Nb₂Co intermetallic [I4/mcm] by r2SCAN+rVV10 -> volume 15.3 Å³/atom
In2Ga2AlSb5 [I-4m2] by PBEsol -> energy of formation -0.09 eV/atom
HgAs₂ (mercury arsenide) [Pna2₁] by HISS -> hole mass (harmonic mean over directions) 0.301 m_e
CsRbNaP (cesium rubidium sodium phosphide) [P6₃mc] by LDA (remark: doubtful) -> hole mass (harmonic mean over directions) 2.946 m_e